[LDA] monoclinic AgBiLiLuTe4 (space group #10) (remark: doubtful: it includes the strain energy of another functional's geometry): energy of mixing from Li2LuBiTe4 and Ag2LuBiTe4 in the P2/m structure = -15.78 meV/atom